DFT results

crystal, case, theory, remark, result
2H-WSe2 (P63/mmc) with P on 1% of the Se sites (3.2×10²⁰ cm⁻³), "bulk layered crystal, periodic array of neutral dopants, at the undoped r2SCAN+rVV10 lattice, no spin-orbit coupling", TASK on r2SCAN+rVV10 geometries, not checked against measurements; the sampled k-points may miss some valleys, energy difference between the valence band edge and the Fermi level (E_v − E_F) 0.163 eV; height of the conduction-band minimum (CBM) above the Fermi energy 1.502 eV
InSb (space group F-43m) doped with 9.0×10²⁰ cm⁻³ Ge occupying 6.25% of the Sb sublattice, "neutral dopants in a periodic supercell, lattice constants fixed at the undoped r2SCAN+rVV10 values, without SOC", r²SCAN, not checked against measurements, depth of E_F below the valence-band edge for rigid undoped-host bands with the same hole count 0.307 eV; density of states at E_F with the host bands unperturbed and E_F shifted to give the same hole concentration 4.8e+21 per eV per cm³